compound, space group, case, functional, remark, theoretical electronic band gap [eV]
PbInAlF6, P312, -, DFT-HSE06, -, 4.09
tetragonal Cu₅Al₄, "I4/mmm, tetragonal", uniaxial [100] strain of -3%, DFT (LDA), -, 0.00
monoclinic Na₂VS₂F, "C2/m, monoclinic", +3.38% [010]/[100] shear strain, HISS, doubtful, 2.37
IrFeBi2O8, Cmmm, -, DFT-PBEsol, -, 0.00
monoclinic C₁₃H₁₀N₄O₅, "C2, monoclinic", "biaxially strained by +3% in the (010) plane, cell otherwise fixed", r²SCAN+D3(BJ)-ATM, -, 2.12
ScCr2B6, P6/mmm, -, DFT-HSE06, -, 0.00
monoclinic In₂Ga₃P₄As, "Cm, monoclinic", at a pressure of 2 GPa, DFT-HSE06, -, 1.87
AgCuHgGeSe4, Ama2, -1.2% uniaxial strain along [100], DFT-PBEsol, -, 0.00